{"formula": "YF₃(010) on a Ba₂TiO₄(101̄) substrate", "xc": "r²SCAN+rVV10 with HSE06 band edges", "hole barrier from YF₃ into Ba₂TiO₄ [eV]": -3.19, "electron barrier from Ba₂TiO₄ into YF₃ [eV]": 1.35}
{"formula": "F-43m ZnS(110) on Fm-3m CeO2(110)", "xc": "r²SCAN+rVV10 with HSE06 band edges", "hole barrier from ZnS into CeO₂ [eV]": 1.76, "electron barrier from CeO₂ into ZnS [eV]": 1.69}
{"formula": "F-43m InAs(100) on Fm-3m LaP(100)", "xc": "r²SCAN+rVV10 with HSE06 band edges", "hole barrier from InAs into LaP [eV]": 0.239, "electron barrier from LaP into InAs [eV]": 0.455}
{"formula": "MgBr₂(0001) on a ZrSe₃(001) substrate", "xc": "r²SCAN+rVV10 with HSE06 band edges", "hole barrier from MgBr₂ into ZrSe₃ [eV]": -2.15, "electron barrier from ZrSe₃ into MgBr₂ [eV]": 2.36}